Calculated properties

According to PBEsol ΔSCF on r2SCAN+rVV10 geometries, a surface Hf atom (bonded to 6 O, and to C of the adsorbate; 1.3 Å below the adsorbate-free surface's top heavy atom) beside intact adsorbed hexafluorobutadiene on clean (-111) face of HfO2 in the monoclinic phase (coverage 0.76 per nm²) (remark: its lab check passed, but had no case like this; at best metastable, as a reacted form is lower; less sure for a transition metal in a compound) has a ΔEB(Hf 4f7/2) relative to the substrate line of -0.32 eV.